Simulation summary

r²SCAN run on FeIn₂Si in #129 finished: mass density = 7.09 g/cm^3, E_coh per atom = 3.60 eV per atom, electronic DOS g(EF) = 0.31 per eV per atom